Q: What does r²SCAN give for C40 niobium disilicide (P6₄22)?
A: The near-Fermi-level density of states (DOS, window half-width ≈ 0.2 eV) is 0.352 states/eV per atom.

Q: What does r²SCAN give for tetragonal BaCuSn₃ (I4mm)?
A: The near-Fermi-level density of states (DOS, window half-width ≈ 0.2 eV) is 0.242 states/eV per atom.

Task: estimate the GGA-PBEsol result for Zr6WPt (I4/mmm) (on the lattice of Nb6WPt).
Answer: near-Fermi-level density of states (DOS, window half-width ≈ 0.2 eV) 1.061 states/eV per atom

Task: estimate the r²SCAN result for tetragonal Ti₂VPt (P4/mmm) (in the Hf₂VPt lattice).
Answer: near-Fermi-level density of states (DOS, window half-width ≈ 0.2 eV) 1.162 states/eV per atom, mean Fermi speed 3.133 10⁵ m/s, Drude plasma energy ħω_p averaged over directions 4.726 eV, in-plane Drude plasma frequency 5.270 eV, c-axis unscreened plasma energy 3.385 eV and ρ × λ (directional average) 8.761 10⁻¹⁶ Ω m²

Task: estimate the HISS result for orthorhombic WMoRu₃Ag₃ (Amm2) (in the WMoRu₃Ir₃ lattice).
Answer: near-Fermi-level density of states (DOS, window half-width ≈ 0.2 eV) 0.375 states/eV per atom

Q: What does r2SCAN+rVV10 give for orthorhombic RuCoAl (Cmcm)?
A: The near-Fermi-level density of states (DOS, window half-width ≈ 0.2 eV) is 0.626 states/eV per atom, the spin polarization near the Fermi level is -43.21 % and the highest spin magnetic moment among all atomic sites is 2.093 μB.

Q: What does DFT-LDA give for orthorhombic MnCoPtNi (Pmmm) (biaxially strained by -0.75% in the (001) plane)?
A: The near-Fermi-level density of states (DOS, window half-width ≈ 0.2 eV) is 1.445 states/eV per atom, the mean Fermi speed is 2.343 10⁵ m/s, the spin polarization near the Fermi level is 4.84 % and the highest spin magnetic moment among all atomic sites is 3.110 μB.

Q: What does GGA-PBEsol give for tetragonal Hf₅CN₄ (I4/m) (at 6 gigapascals)?
A: The near-Fermi-level density of states (DOS, window half-width ≈ 0.2 eV) is 0.259 states/eV per atom.

Q: What does r²SCAN give for ZrRh2 (Fd-3m) (on the lattice of ZrCo2)?
A: The near-Fermi-level density of states (DOS, window half-width ≈ 0.2 eV) is 0.824 states/eV per atom.

Q: What does TASK give for tetragonal Hf₄RhIn (P4/mmm) (biaxially strained by +2.4% in the (001) plane)?
A: The near-Fermi-level density of states (DOS, window half-width ≈ 0.2 eV) is 0.506 states/eV per atom.

Q: What does SCAN give for tetragonal PtSi (platinum silicide) (P4/nmm)?
A: The near-Fermi-level density of states (DOS, window half-width ≈ 0.2 eV) is 0.128 states/eV per atom.

Task: estimate the HSEsol+SOC result for RuIr3 (Cmmm).
Answer: near-Fermi-level density of states (DOS, window half-width ≈ 0.2 eV) 0.693 states/eV per atom and mean Fermi speed 7.677 10⁵ m/s

Q: What does r²SCAN give for YZn3Ga4 (P4/mmm)?
A: The near-Fermi-level density of states (DOS, window half-width ≈ 0.2 eV) is 0.165 states/eV per atom.

Q: What does optB88-vdW give for tetragonal CaY₂Pt₃ (P4/mmm)?
A: The near-Fermi-level density of states (DOS, window half-width ≈ 0.2 eV) is 0.479 states/eV per atom.

Q: What does r²SCAN give for monoclinic TaAu₅ (C2/m) ((001) in-plane biaxial strain of +3%, no out-of-plane cell relaxation)?
A: The near-Fermi-level density of states (DOS, window half-width ≈ 0.2 eV) is 0.444 states/eV per atom, the E(ε) − E(0) is 31.80 meV per atom and the ⟨σ∥⟩ (tension positive) is 8.684 GPa.

Task: estimate the GGA-PBEsol result for cubic Ir₂CuSn (Fm3̄m).
Answer: near-Fermi-level density of states (DOS, window half-width ≈ 0.2 eV) 0.344 states/eV per atom, mean Fermi speed 6.708 10⁵ m/s, G_Hill 73.02 GPa, polycrystalline Young's modulus (Hill) 198.7 GPa, C11 285.0 GPa and C12 213.6 GPa

Q: What does MS-PBEl give for tetragonal TaTi₄C₅ (I4/m)?
A: The near-Fermi-level density of states (DOS, window half-width ≈ 0.2 eV) is 0.201 states/eV per atom.

Task: estimate the DFT-LDA result for hexagonal CaNi₂Ga (P6₃/mmc).
Answer: near-Fermi-level density of states (DOS, window half-width ≈ 0.2 eV) 0.577 states/eV per atom

Task: estimate the MS2 result for orthorhombic YTiB₄ (Immm).
Answer: near-Fermi-level density of states (DOS, window half-width ≈ 0.2 eV) 0.244 states/eV per atom

Task: estimate the GGA-PBEsol result for Cu3Au-type VIr₃.
Answer: near-Fermi-level density of states (DOS, window half-width ≈ 0.2 eV) 0.563 states/eV per atom, mean Fermi speed 4.709 10⁵ m/s, Drude plasma energy ħω_p averaged over directions 5.552 eV and ρ × λ (directional average) 10.36 10⁻¹⁶ Ω m²

Task: estimate the HSE result for TiPt4Al (Cmmm) (+3% biaxial strain in the (001) plane).
Answer: near-Fermi-level density of states (DOS, window half-width ≈ 0.2 eV) 0.339 states/eV per atom, E(ε) − E(0) 15.11 meV per atom and ⟨σ∥⟩ (tension positive) 5.041 GPa

Task: estimate the optB88-vdW result for tetragonal BaCaSr₄In₂O₂ (I4/mmm) (strained +1.12% in shear between [001] and [100]).
Answer: near-Fermi-level density of states (DOS, window half-width ≈ 0.2 eV) 0.828 states/eV per atom

Task: estimate the r²SCAN result for Cu5Ga (Cmmm) (+2% biaxial strain in the (001) plane, other dimensions held).
Answer: near-Fermi-level density of states (DOS, window half-width ≈ 0.2 eV) 0.312 states/eV per atom, E(ε) − E(0) 9.390 meV per atom and ⟨σ∥⟩ (tension positive) 5.885 GPa

Task: estimate the GGA-PBEsol result for rhombohedral Rh₂PtCuAl₄ (R3̄m).
Answer: near-Fermi-level density of states (DOS, window half-width ≈ 0.2 eV) 0.272 states/eV per atom, G_Hill 68.59 GPa, polycrystalline Young's modulus (Hill) 183.6 GPa, C11 311.6 GPa, C12 138.0 GPa and C13 118.2 GPa

Task: estimate the GGA-PBEsol result for ilmenite-type manganese metastannate (remark: not the ground state).
Answer: near-Fermi-level density of states (DOS, window half-width ≈ 0.2 eV) 0.332 states/eV per atom, spin polarization near the Fermi level 99.78 % and highest spin magnetic moment among all atomic sites 4.215 μB

Task: estimate the DFT-LDA result for hexagonal molybdenum phosphide (strained +1.5% in shear between [0001] and [112̄0]).
Answer: near-Fermi-level density of states (DOS, window half-width ≈ 0.2 eV) 0.381 states/eV per atom, mean Fermi speed 6.344 10⁵ m/s, Drude plasma energy ħω_p averaged over directions 5.598 eV, ρ × λ (directional average) 11.01 10⁻¹⁶ Ω m², E(ε) − E(0) 1.804 meV per atom and shearing stress (τ) 2.785 GPa

Task: estimate the vdW-DF-cx result for hexagonal MnAu₅ (P6̄2m).
Answer: near-Fermi-level density of states (DOS, window half-width ≈ 0.2 eV) 0.442 states/eV per atom, spin polarization near the Fermi level -32.03 % and highest spin magnetic moment among all atomic sites 3.946 μB

Q: What does DFT-LDA give for MgYPdRh (F-43m)?
A: The near-Fermi-level density of states (DOS, window half-width ≈ 0.2 eV) is 0.478 states/eV per atom and the mean Fermi speed is 4.650 10⁵ m/s.

Q: What does SCAN give for tetragonal SrMgZnSi₂ (I4̄m2) (in the SrAgZnSi₂ lattice)?
A: The near-Fermi-level density of states (DOS, window half-width ≈ 0.2 eV) is 0.175 states/eV per atom.

Task: estimate the GGA-PBEsol result for tetragonal Lu₄CS₃ (I4/mmm) (in the Sc₄CS₃ lattice).
Answer: near-Fermi-level density of states (DOS, window half-width ≈ 0.2 eV) 0.245 states/eV per atom

Task: estimate the GGA-PBEsol result for tetragonal PtCo₃Al₄ (P4/mmm).
Answer: near-Fermi-level density of states (DOS, window half-width ≈ 0.2 eV) 0.332 states/eV per atom, G_Hill 108.5 GPa, polycrystalline Young's modulus (Hill) 274.9 GPa, C11 360.6 GPa, C12 87.60 GPa and C13 152.3 GPa

Q: What does r²SCAN give for tetragonal InBi (indium bismuthide) (P4/nmm) (remark: doubtful: it relaxed to a cell whose proportions differ from the given one's by over 8%)?
A: The near-Fermi-level density of states (DOS, window half-width ≈ 0.2 eV) is 0.248 states/eV per atom and the mean Fermi speed is 6.557 10⁵ m/s.